First-principles data

[DFT-r2SCAN] RaAs8(101) surface in P-1: work function = 3.31 eV
[DFT-r2SCAN] Sc3IrZn2(01-11) surface in P-3m1: work function = 3.34 eV
[DFT-r2SCAN] Nb2Co(211) surface in I4/mcm, no spin: work function = 4.27 eV
[DFT-r2SCAN] Zr5Sn3B(11-20) surface in P6_3/mcm: work function = 4.30 eV